Simulation summary

tetragonal Er-Pd-Ag compound Er<sub>2</sub>PdAg [P4/mmm] was studied in MS1 (remark: doubtful), where its average Fermi velocity equals 1.748 10⁵ m/s.
cubic Ir-Ru compound Ir<sub>3</sub>Ru [Pm-3m] was studied in LDA+SOC (remark: doubtful), where its average Fermi velocity equals 5.907 10⁵ m/s.
Within vdW-DF-cx, trigonal Ru-Al compound RuAl<sub>3</sub> [P-3m1] (remark: doubtful) is found to have an average Fermi velocity of 5.541 10⁵ m/s.
tetragonal Y-Ni-Zn compound Y<sub>2</sub>NiZn [P4/mmm] was studied in LDA (remark: doubtful), where its average Fermi velocity equals 4.238 10⁵ m/s.
Within LDA, cubic Ta-W-Ru compound TaW<sub>2</sub>Ru [F-43m] (remark: doubtful) is found to have an average Fermi velocity of 4.189 10⁵ m/s.
Within r²SCAN+SOC, tetragonal Ta-Nb-Al compound TaNb<sub>2</sub>Al [P4/mmm] (remark: doubtful) is found to have an average Fermi velocity of 3.124 10⁵ m/s.
Within LDA, CsCl-type AlPt (remark: doubtful) is found to have an average Fermi velocity of 9.309 10⁵ m/s.
Within r²SCAN+SOC, SrMgIrGa [R3m] (remark: doubtful) is found to have an average Fermi velocity of 4.497 10⁵ m/s.
Within PBEsol, L12 Pt3Ag [Pm-3m] is found to have an average Fermi velocity of 4.323 10⁵ m/s.
tetragonal Ir-Zn-Ga compound Ir<sub>2</sub>ZnGa [P4/mmm] was studied in PBEsol (remark: doubtful), where its average Fermi velocity equals 10.00 10⁵ m/s.
Within HSE06, orthorhombic ZnGe (zinc germanide) [Cmc2<sub>1</sub>] is found to have an average Fermi velocity of 8.438 10⁵ m/s.
LiRh [P-6m2] was studied in r²SCAN+rVV10 (remark: doubtful), where its average Fermi velocity equals 3.635 10⁵ m/s.
orthorhombic Y-In-Al compound Y<sub>2</sub>InAl [Amm2] (on the lattice of Y2InSn) was studied in HSE06 (remark: doubtful), where its average Fermi velocity equals 3.120 10⁵ m/s.
Hf2ZnN [R-3m] (+2.4% biaxial strain in the (0001) plane, other dimensions held) was studied in optB86b-vdW (remark: doubtful), where its average Fermi velocity equals 4.465 10⁵ m/s.
Within PBEsol, CsErTe2 [R-3m] (remark: not the ground state) is found to have an average Fermi velocity of 0.534 10⁵ m/s, a DOS spin polarization near E<sub>F</sub> of -86.30 % and a maximum spin magnetic moment on a single atom of 2.657 Bohr magnetons.
MnAu2 [I4/mmm] was studied in OFR2 (remark: doubtful), where its average Fermi velocity equals 8.526 10⁵ m/s.